Simulation summary

With RPBE//r2SCAN+rVV10, we obtain for the etch step (*O)2SiF2 + Cl2(g) → (*O)SiClF2 + *OCl (Cl2 breaking the Si-O back bond; once the site has reacted with 1 HF) on low-cristobalite SiO$_2$(101) surface with 4.9 F per 100 Å² (cell area 1.63 nm²) (remark: r2SCAN+rVV10 missed its lab check on barriers; a higher saddle may lie on the way; a lower path may exist) an activation barrier relative to the adsorbed reactants of 2.51 eV, a TS energy relative to isolated reactants of 2.68 eV, a backward barrier of 1.05 eV and an E$_a$,overall (largest value of later-state energy minus earlier-state energy) of 2.68 eV.